First-principles data

underdense amorphous InGaZnO4 of density 5.24 g/cm³, In atom (bonded to 4 O; 3.29 Å from the defect) at interstitial H (charge -1; as H on metal; nearest metals Zn at 1.6 Å, Zn at 2.6 Å, Ga at 2.7 Å, Zn at 3.1 Å and In at 3.1 Å) by r2SCAN (remark: not checked against measurements; a learned potential made the glass; usually not the lowest form at this charge; without the cell's charged background, about 0.2 eV higher per unit of positive charge; with the core hole its sign may differ) → initial-state In 1s core-level binding energy shift relative to the In average in the defect-free film 0.41 eV, initial-state In 1s core-level shift (CLS) from the same atom's binding energy in the pristine structure -0.04 eV